Within PBEsol on r2SCAN geometries, Bi migration by the vacancy mechanism in MoC in P-6m2 (on C's site, paired with a vacancy of C) (remark: the same calculation in r2SCAN missed its lab check) is found to have an activation energy of diffusion at a fixed vacancy concentration of 3.26 eV.